First-principles data

| Formula | Space group | Functional | Remark | Average electron effective mass [m_0] |
|---|---|---|---|---|
| monoclinic manganese dibromide | C2/m, #12 | rVV10 | doubtful | 1.80 |
| trigonal Li-Th-Bi compound Li₂ThBi₂ | P3̄m1, #164 | PBEsol | - | 0.36 |